Calculations on tetrakis(dimethylamido)titanium adsorbed on methyl-terminated amorphous SiO2 with residual OH (2.8 Si-CH3 and 1.4 OH per nm²), a model of SiOCH (1.45 nm² cell, gas at 10 Pa) with transition-state theory on optB88-vdW//r2SCAN+rVV10 (remark: not checked against measurements; one patch of a glass that a learned potential made; the slab may have a lower form) yield a log10(equilibrium coverage) of the molecularly adsorbed species at 250 °C, as a fraction of sites and with reactions neglected of -4.9.